Calculated properties

rev-vdW-DF2 gives Si-terminated TaSi2(10-12) with one Ta atom 1.2 Å below the surface replaced by As (remark: metastable, as the impurity lies lower away from the site) a height of As relative to the top atomic plane of the clean surface of -0.99 Å, an off-site relaxation distance of arsenic of 0.59 Å, a nearest-neighbor As–Si distance of 2.65 Å, a nearest-neighbor As–Ta distance of 2.73 Å, a partial charge on As from Bader analysis of -0.35 e and a maximum atomic displacement d_max in the host of 0.79 Å.
rev-vdW-DF2 predicts that Al-terminated Al3Ta(110) with one Ta atom 1.3 Å below the surface replaced by As (structural relaxation displaces arsenic from the site) has a height of As relative to the top atomic plane of the clean surface of 0.33 Å, an off-site relaxation distance of arsenic of 1.64 Å, a nearest-neighbor As–Al distance of 2.59 Å, a partial charge on As from Bader analysis of -1.31 e and a maximum atomic displacement d_max in the host of 0.31 Å.
rev-vdW-DF2 predicts that Si-terminated NbSi2(10-12) with one Si atom in the surface plane replaced by As has a height of As relative to the top atomic plane of the clean surface of 0.14 Å, an off-site relaxation distance of arsenic of 0.14 Å, a nearest-neighbor As–Si distance of 2.60 Å, a nearest-neighbor As–Nb distance of 2.70 Å, a partial charge on As from Bader analysis of -0.65 e and a maximum atomic displacement d_max in the host of 0.05 Å.
rev-vdW-DF2 gives Al/Sc-terminated Al3Sc(111) with one Sc atom 4.9 Å below the surface replaced by As (structural relaxation displaces arsenic from the site) a height of As relative to the top atomic plane of the clean surface of -4.33 Å, an off-site relaxation distance of arsenic of 0.83 Å, a nearest-neighbor As–Al distance of 2.52 Å, a partial charge on As from Bader analysis of -1.82 e and a maximum atomic displacement d_max in the host of 0.23 Å.
rev-vdW-DF2 predicts that As in place of one Ni atom 3.3 Å below the Ni/Si-terminated NiSi(010) surface (axes b < a < c) has a height of As relative to the top atomic plane of the clean surface of -3.18 Å, an off-site relaxation distance of arsenic of 0.25 Å, a nearest-neighbor As–Si distance of 2.43 Å, a nearest-neighbor As–Ni distance of 2.58 Å, a partial charge on As from Bader analysis of -0.53 e and a maximum atomic displacement d_max in the host of 0.39 Å.
rev-vdW-DF2 gives Si-terminated Mo3Si(110) with one Si atom in the surface plane replaced by As a height of As relative to the top atomic plane of the clean surface of 0.15 Å, an off-site relaxation distance of arsenic of 0.15 Å, a nearest-neighbor As–Mo distance of 2.63 Å, a partial charge on As from Bader analysis of -0.67 e and a maximum atomic displacement d_max in the host of 0.09 Å.
rev-vdW-DF2 gives As in place of one Al atom 4.3 Å below the Al/Rh-terminated RhAl(110) surface a height of As relative to the top atomic plane of the clean surface of -4.30 Å, an off-site relaxation distance of arsenic of 0.01 Å, a nearest-neighbor As–Rh distance of 2.50 Å, a nearest-neighbor As–Al distance of 3.04 Å, a partial charge on As from Bader analysis of 0.14 e and a maximum atomic displacement d_max in the host of 0.08 Å.
rev-vdW-DF2 predicts that As in place of one Ti atom 4.7 Å below the Si-terminated C54-TiSi2(111) surface (axes a < b < c) (remark: the clean surface is partly reconstructed) has a height of As relative to the top atomic plane of the clean surface of -4.95 Å, an off-site relaxation distance of arsenic of 0.46 Å, a nearest-neighbor As–Si distance of 2.37 Å, a nearest-neighbor As–Ti distance of 2.86 Å, a partial charge on As from Bader analysis of -0.52 e and a maximum atomic displacement d_max in the host of 0.27 Å.
rev-vdW-DF2 predicts that Al/Ir-terminated IrAl(110) with one Ir atom 4.4 Å below the surface replaced by As has a height of As relative to the top atomic plane of the clean surface of -4.21 Å, an off-site relaxation distance of arsenic of 0.22 Å, a nearest-neighbor As–Al distance of 2.65 Å, a nearest-neighbor As–Ir distance of 2.82 Å, a partial charge on As from Bader analysis of -0.69 e and a maximum atomic displacement d_max in the host of 0.18 Å.
rev-vdW-DF2 predicts that Al-terminated RuAl(100) with one Al atom in the surface plane replaced by As has a height of As relative to the top atomic plane of the clean surface of 0.32 Å, an off-site relaxation distance of arsenic of 0.32 Å, a nearest-neighbor As–Ru distance of 2.57 Å, a nearest-neighbor As–Al distance of 3.05 Å, a partial charge on As from Bader analysis of -0.18 e and a maximum atomic displacement d_max in the host of 0.07 Å.
rev-vdW-DF2 gives As in place of one Si atom in the top plane of the Si-terminated CoSi2(111) surface a height of As relative to the top atomic plane of the clean surface of 0.24 Å, an off-site relaxation distance of arsenic of 0.24 Å, a nearest-neighbor As–Co distance of 2.35 Å, a nearest-neighbor As–Si distance of 2.78 Å, a partial charge on As from Bader analysis of -0.06 e and a maximum atomic displacement d_max in the host of 0.03 Å.
rev-vdW-DF2 gives one As atom filling a monovacancy 1.5 Å beneath the W(100) surface (structural relaxation displaces arsenic from the site) (remark: metastable, as the impurity lies over 1 eV lower away from the site) a height of As relative to the top atomic plane of the clean surface of -0.85 Å, an off-site relaxation distance of arsenic of 0.85 Å, a nearest-neighbor As–W distance of 2.51 Å, a partial charge on As from Bader analysis of -0.67 e and a maximum atomic displacement d_max in the host of 0.73 Å.
rev-vdW-DF2 gives As substituting for one Si atom at a depth of 0.5 Å in Si-terminated tetragonal WSi2(112) a height of As relative to the top atomic plane of the clean surface of -0.34 Å, an off-site relaxation distance of arsenic of 0.17 Å, a nearest-neighbor As–Si distance of 2.61 Å, a nearest-neighbor As–W distance of 2.69 Å, a partial charge on As from Bader analysis of -0.45 e and a maximum atomic displacement d_max in the host of 0.30 Å.
rev-vdW-DF2 predicts that As in place of one Si atom 0.6 Å below the Ni-terminated δ-Ni2Si(100) surface (axes b < a < c, As relaxes off the site) has a height of As relative to the top atomic plane of the clean surface of 0.22 Å, an off-site relaxation distance of arsenic of 0.83 Å, a nearest-neighbor As–Ni distance of 2.29 Å, a partial charge on As from Bader analysis of -0.13 e and a maximum atomic displacement d_max in the host of 0.16 Å.
rev-vdW-DF2 gives one arsenic atom incorporated in MnP-type RhSi at the rhodium lattice site 0.8 Å below the (011) surface terminated by silicon (b < a < c setting, As relaxes off-site) (remark: metastable, as the impurity lies lower away from the site) a height of As relative to the top atomic plane of the clean surface of 0.75 Å, an off-site relaxation distance of arsenic of 1.58 Å, a nearest-neighbor As–Si distance of 2.37 Å, a nearest-neighbor As–Rh distance of 2.77 Å, a partial charge on As from Bader analysis of -0.23 e and a maximum atomic displacement d_max in the host of 0.52 Å.
rev-vdW-DF2 gives one As atom filling a monovacancy 4.3 Å beneath the Rh(111) surface a height of As relative to the top atomic plane of the clean surface of -4.35 Å, an off-site relaxation distance of arsenic of 0.01 Å, a nearest-neighbor As–Rh distance of 2.69 Å, a partial charge on As from Bader analysis of 0.20 e and a maximum atomic displacement d_max in the host of 0.04 Å.
rev-vdW-DF2 gives one As atom filling a monovacancy 1.2 Å beneath the Cu(110) surface (structural relaxation displaces arsenic from the site) a height of As relative to the top atomic plane of the clean surface of 1.01 Å, an off-site relaxation distance of arsenic of 2.17 Å, a nearest-neighbor As–Cu distance of 2.38 Å, a partial charge on As from Bader analysis of -0.21 e and a maximum atomic displacement d_max in the host of 0.08 Å.
rev-vdW-DF2 predicts that arsenic incorporated substitutionally at one lattice site 2.0 Å into ferromagnetic nickel from its (111) surface has a height of As relative to the top atomic plane of the clean surface of -1.96 Å, an off-site relaxation distance of arsenic of 0.03 Å, a nearest-neighbor As–Ni distance of 2.47 Å, a partial charge on As from Bader analysis of 0.02 e, a change in the slab's magnetic moment of -2.7 μB and a maximum atomic displacement d_max in the host of 0.05 Å.
rev-vdW-DF2 predicts that Si-terminated IrSi(011) with one Ir atom 0.8 Å below the surface replaced by As (b < a < c setting, As relaxes off-site) (remark: metastable, as the impurity lies lower away from the site) has a height of As relative to the top atomic plane of the clean surface of 0.73 Å, an off-site relaxation distance of arsenic of 1.71 Å, a nearest-neighbor As–Ir distance of 2.45 Å, a nearest-neighbor As–Si distance of 2.55 Å, a partial charge on As from Bader analysis of -0.04 e and a maximum atomic displacement d_max in the host of 0.25 Å.